Formula & Case & Method & Remark & Result \\
\hline
wz-AlN with a cation-site La concentration of 25% & zero external stress, random alloy modelled by one Al$_{36}$La$_{12}$N$_{48}$ SQS & r²SCAN+rVV10 & this method missed its lab check & electromechanical coupling kt² 3.2 % \\
F-substituted ZnO (P63mc, O-site dopant fraction 6.25%, dopant concentration 2.6×10²¹ cm⁻³) & regularly spaced neutral dopants, constrained to the pristine r2SCAN cell, no SO coupling & TASK on r²SCAN geometries & the same calculation in HSE06 missed its lab check & calculated change in the band gap (undoped host with as many electrons in jellium) -0.145 eV; rise of the absorption edge (undoped host with as many electrons in jellium) 1.833 eV; optical effective mass (undoped host with as many electrons in jellium) 0.556 m_e; unscreened plasma energy (undoped host with as many electrons in jellium) 2.56 eV \\
cleavage of the Si–O bond in the borosilicate glass model cluster SiF$_{3}$-OB(OH)$_{2}$ by aqueous HF & explicit solvation by 3 further H2O, 1 mol dm⁻³ etchant, by an associative mechanism & ωB97M-V/SMD//B3LYP-D4 & this method missed its lab check & electronic energy of the reactant complex relative to the separated reactants -26.9 kJ/mol; electronic energy of the first transition state relative to the separated reactants (Si-F forms and H transfer) -25.8 kJ/mol; electronic energy of the first intermediate relative to the separated reactants (adduct) -72.4 kJ/mol; electronic energy of the second transition state relative to the separated reactants (Si-O forms and H transfer) -52.5 kJ/mol; electronic energy of the second intermediate relative to the separated reactants (adduct) -65.6 kJ/mol; electronic energy of the third transition state relative to the separated reactants (H transfer) -64.6 kJ/mol \\
Si(001)-(2×1) with SB steps having rebonded edges and H passivation away from the reaction site & reaction AsH3(g) → AsH2* + H* (dissociative adsorption) at the two atoms of the upper terrace's last dimer (bare Si and bare Si), surface cell area 4.73 nm² & transition-state theory on HSE06-D3(BJ)//r²SCAN+rVV10 & r2SCAN+rVV10 missed its lab check on barriers & log10 of the rate of crossing the barrier in s⁻¹ (from the gas at 1 Torr, per free site, 400 °C) 4.4; log10 of the rate of crossing the barrier in s⁻¹ (from the gas at 1 Torr, per free site, 600 °C) 4.0; log10 of the rate of crossing the barrier in s⁻¹ (from the gas at 1 Torr, per free site, 800 °C) 3.8; log10 of the rate of crossing the barrier in s⁻¹ (from the gas at 1 Torr, per free site, 1000 °C) 3.7; log10 of the rate constant of crossing the barrier in s⁻¹ (from the adsorbed state, 400 °C) 9.5; log10 of the rate constant of crossing the barrier in s⁻¹ (from the adsorbed state, 600 °C) 10.2 \\
β-Si$_{3}$N$_{4}$ & complex of a Si-on-N antisite defect and a vacancy on the N sublattice (Si$_\text{N}$–V$_\text{N}$), charge -3, spin 1/2, on the N site with 3 Si at a mean 1.74 Å and the N site with 3 Si at a mean 1.74 Å, about C1 symmetry, nucleus: Si with 2 N at 1.79 to 1.83 Å and 2 Si at 2.18 to 2.34 Å, 2.34 Å from the atom with the most spin & r²SCAN on HSE06 geometries & the isotropic part lacks core polarization & isotropic ²⁹Si hyperfine coupling a -81.1 MHz; axial ²⁹Si hyperfine coupling b (A∥ = a + 2b) -13.3 MHz \\
surface reaction H$_{2}$O(ads) + F(ads) → HF(ads) + OH(ads) on Ir(111) & - & harmonic transition-state theory on rev-vdW-DF2 & this method missed its lab check on barriers; the saddle is only one stage's, and another may be higher; DFT didn't follow the whole path & log10 of the forward rate constant in s⁻¹ (200 °C, per site at unit coverages) 10.5; log10 of the forward rate constant in s⁻¹ (300 °C, per site at unit coverages) 11.0; log10 of the forward rate constant in s⁻¹ (400 °C, per site at unit coverages) 11.3; log10 of the backward rate constant in s⁻¹ (300 °C, per site at unit coverages) 12.8 \\
bare tungsten(110) & reaction [C4H10O3P]H* + Hf(NMe2)4 → [C4H10O3P]Hf(NMe2)3* + HNMe2 (Hf(NMe2)4 = tetrakis(dimethylamido)hafnium) at a full inhibitor layer of butylphosphonic acid (bound by BuPO3H2 → PC4H10O3* + ½ H2; 5.4 per nm²), A = 1.48 nm², P = 10 Pa & transition-state theory on optB88-vdW//r²SCAN+rVV10 & not checked against measurements; from a constrained structure, not a true saddle; the final products' energy is unknown; with estimated vibrations & log10 of the net rate per site in s⁻¹, ignoring competing reactions (150 °C) -56.5; log10 of the net rate per site in s⁻¹, ignoring competing reactions (250 °C) -47.0; log10 of the net rate per site in s⁻¹, ignoring competing reactions (350 °C) -40.5 \\
bare Ru(0001) & reaction C5H5* → C5H4* + H* (ligand's decomposition on a metal; following CpH → C5H5* + H), 1.01 nm² cell & r²SCAN+rVV10 & - & Bader charge of the reacting H atom at the transition state -0.04 e \\